Simulation summary

r²SCAN run on Cs2NaRhF6 (Fm-3m), +3% biaxial strain in the (001) plane finished: energy relative to the unstrained structure = 5.879 meV atom⁻¹, mean biaxial stress (tension positive) = 1.765 GPa
r²SCAN run on Mg3Te2S (Cc), at 1 GPa (remark: without LO-TO splitting) finished: highest Γ-point phonon frequency = 329 cm-1